Computed values

LaCoSi2 (lanthanum cobalt silicide) (Cmcm) by SevenNet-0 (machine-learned potential) → average volume per atom 17.8 Å³ per atom
Ge3Si7 (Imm2) by DFT (r2SCAN) → average volume per atom 20.9 Å³ per atom
BeMg3Te4 (beryllium magnesium telluride) (P-43m) by SevenNet-l3i5 (machine-learned potential) → average volume per atom 31.5 Å³ per atom
Al1 Ga3 N2 Sb2 (Cm) by DFT (PBEsol) → average volume per atom 19.5 Å³ per atom